According to DFT (PBEsol), the (001) surface of ZnNi5Pt6 (Immm) (5.7 Å thick film) has a computed electronic band gap of 0.00 eV. According to HSE06 hybrid DFT, N_S in a sheet of Sn2HfS2Se4 (site fraction 1/6) (remark: doubtful: the k-mesh, or the interpolation on it, may be too coarse) has a work function Φ of 6.19 eV. At the PET-OMat-S (machine-learned potential) level, ZnRhHfSc (P4mm) shows a formation energy of -0.61 eV atom⁻¹. At the r2SCAN meta-GGA level, the (100) surface of SnGaAu4Sb2 (I4/mmm) (11.2 Å thick film) shows a computed electronic band gap of 0.00 eV.